Simulation summary

According to GGA-PBE, Hf2NbZr3Zn6 (Cmm2) has an average distance from Nb to its 12 nearest neighbors of 3.022 Å.